{"compound": "(100) monoclinic Cd2Si2AsP3 surface", "space_group": "C2", "system": "a half layer of P termination above CdSi", "method": "DFT-r2SCAN", "outward displacement of the outermost P atoms relative to the slab centre [Å]": 0.12}